{"formula": "Zn5Al2S8", "sg": "I-4m2, no. 119", "xc": "DFT (r2SCAN)", "elastic shear modulus [GPa]": 34.0, "Young's modulus [GPa]": 86.9, "ν": 0.28, "D_calc [g/cc]": 3.52, "modulus of hydrostatic compression [GPa]": 65.6, "elastic anisotropy index Aᵁ": 0.86}
{"formula": "Rh6Ga5Al", "sg": "Immm, no. 71", "xc": "DFT (r2SCAN)", "average interband ε₂ between 800 and 2500 nm": 17}
{"formula": "LaZrNi2Ge2", "sg": "P-3m1, no. 164", "xc": "DFT (r2SCAN)", "elastic shear modulus [GPa]": 61.7, "Young's modulus [GPa]": 157, "ν": 0.27, "D_calc [g/cc]": 7.42, "modulus of hydrostatic compression [GPa]": 115, "elastic anisotropy index Aᵁ": 0.36}
{"formula": "Ba4P2O", "sg": "I4/mmm, no. 139", "xc": "hybrid DFT (HSE06)", "calculated Eg (direct) [eV]": 1.28, "calculated electronic band gap Eg with SOC included [eV]": 1.26}
{"formula": "K3Be2Cl8", "sg": "R-3m, no. 166", "xc": "r2SCAN+rVV10", "closest Be–Cl contact distance [Å]": 2.01, "closest K–Cl contact distance [Å]": 3.06}
{"formula": "C11H14BrNO2", "sg": "P-1, no. 2", "xc": "r2SCAN+rVV10", "⟨q_Bader⟩(C) [e]": 0.20, "⟨q_Bader⟩(H) [e]": 0.12, "⟨q_Bader⟩(O) [e]": -1.23, "⟨q_Bader⟩(N) [e]": -1.28, "⟨q_Bader⟩(Br) [e]": -0.09}
{"formula": "O3-NaRhO2", "xc": "r2SCAN shifted to the HSE06 gap", "absorption threshold for vertical transitions at α = 1 μm⁻¹ [eV]": 3.34, "calculated energy difference ΔE (absorption onset minus band gap) [eV]": 0.12, "absorption threshold for vertical transitions at α = 10 μm⁻¹ [eV]": 3.92, "linear absorption coefficient (direct transitions, 589 nm) [per μm]": 0.00, "ideal PCE at 0.5 μm absorber thickness (direct transitions only) [%]": 1.9}
{"formula": "TlBiMn2Cl8", "sg": "P-1", "xc": "r2SCAN+U+rVV10", "energy separation to the next valence band of the same spin [eV]": 0.01}